Calculated properties

[M06-SX] Li2CdSnBr6 (R3), +1.5% biaxial strain in the (10-10) plane, other dimensions held: calculated band gap = 3.60 eV
[HSEsol+SOC] YAgSn (No. 187): calculated band gap = 0.00 eV